- orthorhombic Ag1 H1 S1 (Aem2): PET-OMAD-S+D3(BJ) (machine-learned potential) enthalpy of formation -0.09 eV per atom
- tetragonal Ac2 H4 S2 Sr1 (I4/mmm): PET-MAD-S 1.6+D3(BJ) (machine-learned potential) enthalpy of formation -1.43 eV per atom
- trigonal As1 Hf1 Sb1 Zr1 (P-3m1): PET-MAD-S 1.6 (machine-learned potential) enthalpy of formation -1.03 eV per atom
- Tl2InWO3F3 (R3): HSE06 enthalpy of formation -1.90 eV per atom
- orthorhombic Pt1 Rh2 (Pnma): HSE06 (remark: doubtful: it includes the strain energy of another functional's geometry) enthalpy of formation -0.01 eV per atom
- Sc2RuSn (P4/mmm): r²SCAN+SOC enthalpy of formation -0.67 eV per atom
- monoclinic Au4 Co4 Hf3 Ti5 (Cm): PBEsol enthalpy of formation -0.41 eV per atom
- orthorhombic Pd2 Si2 Zr1 (Cmc2_1): PBEsol enthalpy of formation -0.87 eV per atom
- Pb2Bi2AsPO10 (P1): MACE-MPA-0 (machine-learned potential) enthalpy of formation -1.72 eV per atom
- tetragonal Mo1 Nb3 Ni1 Ti1 (I4/mmm): PET-OMat-S (machine-learned potential) enthalpy of formation -0.11 eV per atom
- orthorhombic Ba1 Mg1 O5 Y2 (Immm): mBEEF (remark: doubtful: it includes the strain energy of another functional's geometry) enthalpy of formation -3.46 eV per atom
- Hf3Pd5 (P4/mmm): WC (remark: doubtful: it includes the strain energy of another functional's geometry) enthalpy of formation -0.81 eV per atom
- tetragonal Hf4 N4 Ta1 (I4/m): r²SCAN+SOC (remark: doubtful: it includes the strain energy of another functional's geometry) enthalpy of formation -1.63 eV per atom
- cubic Cu4 Ni1 Pd7 Sn4 (P-43m): r2SCAN enthalpy of formation -0.34 eV per atom
- trigonal Ba1 Nb1 O8 P2 (P-3m1): PBEsol enthalpy of formation -2.62 eV per atom
- SrCuO4 (P-1): HSE06 enthalpy of formation -1.07 eV per atom
- orthorhombic As1 Cu4 La4 P3 (Imm2): PET-OMat-S (machine-learned potential) enthalpy of formation -1.00 eV per atom
- Fe2Pd4Se3S (Cm): PET-OMat-S (machine-learned potential) enthalpy of formation -0.27 eV per atom
- rhombohedral Al3 Sc1 Te6 (R3): SCAN+rVV10 enthalpy of formation -0.59 eV per atom
- monoclinic Co5 Ta5 Ti1 W1 (Cm): MACE-MPA-0 (machine-learned potential) (remark: not the ground state; doubtful: it relaxed to a cell whose proportions differ from the given one's by over 8%) enthalpy of formation -0.15 eV per atom
- monoclinic As3 Ba1 (P2_1/c): HSE06 (remark: doubtful: it includes the strain energy of another functional's geometry) enthalpy of formation -0.72 eV per atom
- monoclinic La1 Sn4 Y3 (Cm): MACE-MPA-0 (machine-learned potential) enthalpy of formation -0.77 eV per atom
- Y2Pt2Pd4B (I4/mmm): r2SCAN enthalpy of formation -0.97 eV per atom
- VIr5 (Cmmm): r²SCAN+SOC (remark: doubtful: it includes the strain energy of another functional's geometry) enthalpy of formation -0.35 eV per atom